First-principles data

Pb2Rb2Si4O11 (C2)
functional: r²SCAN
magnetic moment: 0.00 μB/atom

Zr2InNS2 (R-3m)
functional: r2SCAN+rVV10
magnetic moment: 0.00 μB/atom

sodium aurate (Pmna)
functional: HSE
magnetic moment: 0.00 μB/atom

PaCuCl6 (R-3)
functional: GGA-PBEsol
magnetic moment: 0.00 μB/atom